Calculated properties

1. YPt2Ga, (10-10) film, about 11 Å thick (on the ordered crystal's own axes): DFT (PBEsol) work function 3.76 eV
2. RhCo4 in R-3m, (0001) surface, 10.1 Å film: DFT (PBEsol) work function 5.01 eV
3. Ru3Ga2Al in Cmmm, #65, (100) surface plane, 4.2 Å film: DFT (PBEsol) work function 4.68 eV
4. LaCoGeN in P4/nmm, #129, (100) surface plane, 3.8 Å film: r2SCAN meta-GGA work function 2.96 eV
5. PdAuAg in C2, #5, (100) surface plane, 9.2 Å film: HSE06 hybrid DFT work function 4.81 eV
6. Al (aluminium), (10-11) film, about 11 Å thick, with Co for the outermost Al: BEEF-vdW work function 4.66 eV
7. Au3Zn in P-6m2, (11-20) surface, 4.4 Å film: HSEsol (remark: doubtful) work function 4.81 eV
8. Te (tellurium) in Pm-3m, #221, (111) surface plane, 9.1 Å film: WC work function 4.56 eV [experiment: Te (P3121): work function 4.7 eV (polycrystal, preferred literature value)]
9. Al5Si in P-62m, #189, (10-10) surface plane, 12.7 Å film: HSE12s work function 4.24 eV
10. BaMgIn3 in I-4m2, #119, (100) surface plane, 9.5 Å film: r2SCAN meta-GGA work function 3.53 eV
11. Ta2W9Mo, (10-10) film, about 8 Å thick ({211} on the underlying cubic axes), with Re for the outermost W: DFT (PBEsol) work function 4.50 eV
12. TaIrSi in Pnma, #62, (001) surface plane, 3.6 Å film: r2SCAN meta-GGA work function 4.22 eV
13. Rh2Pd3, (0001) film, about 11 Å thick ({111} on the underlying cubic axes), with Co for the outermost Rh: HISS work function 4.49 eV
14. BaPt2Al2 in P4/nmm, #129, (100) surface plane, 8.9 Å film: PBEsol+SOC work function 3.39 eV
15. MnP-type nickel monogermanide, (010) surface plane, 5.1 Å film: DFT-LDA work function 4.75 eV
16. Mg3Zn2Sn in P4/mmm, #123, (110) surface plane, 7.0 Å film: DFT-LDA work function 4.16 eV